GGA-PBEsol predicts that Si-alloyed polar Pca2₁ ZrO2 with Si on 3.12% of cation sites (zero external stress, one special quasi-random Zr31SiO64 cell, domain-wall-free switching with interchange of the spacer and polar layers) (remark: not checked against measurements) has a polarisation switching barrier of 24.5 meV per formula unit, a ΔE between final and initial polarization states, E_final − E_initial, with dopants kept on their original sites of 0.1 meV per formula unit and a Ps = ΔP/2 along the c axis of 48.9 μC cm⁻². HSE06 on r2SCAN+rVV10 geometries predicts that polar Pca2₁ HfO2 with cation-site fractions of 6.25% La and 3.12% W (cell relaxed to zero stress, single Hf29La2WO64 SQS, all units switched together through Pbcm, oxygen penetrating the cation planes) (remark: not checked against measurements) has a polarisation switching barrier of 182.6 meV per formula unit. HSE06 on r2SCAN+rVV10 geometries gives B-doped wurtzite Al0.67Sc0.33N with B on 16.7% of cation sites ((0001) film under +1% biaxial strain, one quasirandom Al24Sc16B8N48 supercell, lowest of the unconstrained polarization-reversal paths found, 48 f.u. reversed) (remark: not checked against measurements) a polarisation switching barrier of 78.1 meV per formula unit. r2SCAN+rVV10 gives Hf0.5Zr0.5O2, polar orthorhombic phase (Pca21) (biaxially strained (+3%) (111) film, single Hf16Zr16O64 SQS, coherent polarization reversal through the tetragonal structure) (remark: not checked against measurements; the tetragonal structure is no minimum here, so the path may pass by others) a polarisation switching barrier of 30.9 meV per formula unit, a Ps = ΔP/2 along the c axis of 43.5 μC cm⁻² and an out-of-plane Ps of 24.5 μC cm⁻².